DFT results

Crystal, Symmetry, Method, avg. Bader charge (Ti) [e], avg. Bader charge (Pd) [e], avg. Bader charge (Al) [e]
tetragonal TiPd12Al3, P4/mmm, DFT-r2SCAN, 1.60, -0.56, 1.71